Computed values

Q: What does DFT-PBEsol give for Mn at the Σ3(112)[1-10] symmetric tilt GB in fcc Rh (replacing Rh, 5.65 solute atoms per nm²) (remark: the solute's site lies off the boundary plane)?
A: The magnetic moment at the Mn solute site is 2.96 Bohr magnetons.